First-principles data

| Crystal | Method | Shortest nearest-neighbor distance across the interface [Å] |
|---|---|---|
| TiAlN$_{2}$(001) (P4/mmm) [rock salt (100)]/MgGeP$_{2}$(001) (I$\bar{4}$2d) stack | r2SCAN+rVV10 | 2.47 |